DFT results

* Ca2MnNi3As4 [#21]: PBEsol+DMFT largest lasting magnetic moment of any d shell in the paramagnetic regime 3.148 μ_B, largest instantaneous d-shell magnetic moment 3.377 μ_B
* CdSn4Se5 [#139], (001) slab, t_film = 14.7 Å: GGA-PBEsol work function Φ 4.26 eV
* SnGe3S2Te2 [#6], N replacing S (N_{S}) (5-fold site), 1 out of 8: r²SCAN unit-cell parameter a 6.148 Å, unit cell dimension b 4.078 Å, c-axis length 8.782 Å, avg. dopant–NN distance (5 neighbors) 2.545 Å, change in average atomic volume -1.015 %
* TlNi3O6 [C2/m], (010) surface, 4.2 Å film: r2SCAN+rVV10 (remark: doubtful: it includes the strain energy of another functional's geometry) surface energy per unit area 1.40 J/m^2
* Sc2Zr2BiAs [#107]: r²SCAN mean density of states in a window of roughly ±0.4 eV centred on E_F 0.832 states/eV per atom
* silver gallium ditelluride [#160], (11-20) slab, t_film = 4.4 Å: r²SCAN surface energy per unit area 0.13 J/m^2
* Mn3Ga2Al [#65], (100) slab, t_film = 7.6 Å: GAM work function Φ 4.25 eV
* Sc2MoAl3 [#166]: HSE mean density of states in a window of roughly ±0.4 eV centred on E_F 0.516 states/eV per atom
* Y2IrNi [Amm2], (010) surface, 3.9 Å film: r2SCAN+rVV10 surface energy per unit area 1.51 J/m^2
* PbZnTe2, neutral Pb vacancy in a sheet, 36-atom cell: r²SCAN E_vac − E_VBM 5.71 eV
* YIrAl4Si2 [#123], Ni replacing Ir (Ni_{Ir}), 1 out of 4: MS-PBEl (remark: doubtful: it includes the strain energy of another functional's geometry) substitution energy 1.23 eV
* IrPTe [#29], (010) slab, t_film = 6.1 Å: LDA E_vac − E_VBM 5.27 eV
* SrRh2Ga2 [#139]: LDA calculated energy band gap 0.00 eV
* Pd3Al [#221]: LDA mean density of states in a window of roughly ±0.4 eV centred on E_F 0.715 states/eV per atom
* GdPt2Ge2 [#129]: PET-OMat-S (machine-learned potential) lowest zone-center optical phonon frequency (negative if imaginary) 46.69 1/cm
* Mo3SnS5Se3 [#156], neutral Se antisite on the Mo site (Se_{Mo}) (next to 6 S), 36 atoms per supercell, pure elements as reference: r2SCAN+D3(BJ) formation energy 5.13 eV
* Ti3AuAl2 [Cmmm], (100) surface, 3.9 Å film: GGA-PBEsol surface energy per unit area 1.94 J/m^2
* purple gold (AuAl2), Pt replacing Al (Pt_{Al}), 1 out of 16: MS-B86bl substitution energy 0.76 eV
* Y4Fe4InGa [#12]: r²SCAN calculated energy band gap 0.00 eV
* SrSbS2I [P21/m], (010) surface, 7.9 Å film: GGA-PBEsol surface energy per unit area 0.29 J/m^2
* BeCdZn2S4 [#8], P replacing S (P_{S}) (site 1 of 8), 1 out of 16: HSE calculated energy gap between occupied and unoccupied states 0.000 eV
* KAuBr3 [C2/m], (100) surface, 10.8 Å film: r2SCAN+SOC (remark: doubtful: it includes the strain energy of another functional's geometry) surface energy per unit area 0.15 J/m^2
* YPd5Al2 [#139], (100) slab, t_film = 8.2 Å: BEEF-vdW work function Φ 4.41 eV
* ScHfCu [#107]: BLYP calculated energy band gap 0.00 eV
* Mg4La2PtPd [#38], Lu replacing La (Lu_{La}) (next to 10 Mg and 3 Pd), 1 out of 6: MACE-MPA-0 (machine-learned potential) substitution energy 0.20 eV
* Ag5SnSe6 [#12], (010) slab, t_film = 11.6 Å: HSE (remark: doubtful: it includes the strain energy of another functional's geometry) surface energy per unit area 0.37 J/m^2
* Ca4ZrPd5 [P4/mmm], (110) surface, 9.7 Å film: rev-vdW-DF2 (remark: doubtful: it includes the strain energy of another functional's geometry) surface energy per unit area 0.99 J/m^2
* Cs2AuAs [Cmcm]: LDA harmonic mean of the directional hole effective masses 0.893 m0
* Ta4SnC2As [#187]: TASK mean density of states in a window of roughly ±0.4 eV centred on E_F 0.352 states/eV per atom
* Zn2SnSiN4 [Pmn21], (010) surface, 11.2 Å film: GGA-PBEsol calculated energy band gap 1.18 eV
* rutile tungsten(IV) oxide [#136], (101) slab, t_film = 4.7 Å: r2SCAN+SOC mean density of states in a window of roughly ±0.2 eV centred on E_F 0.196 states/eV per atom
* Ca4PbTe5 [#139]: LDA (remark: doubtful: it includes the strain energy of another functional's geometry) E_f -1.47 eV/atom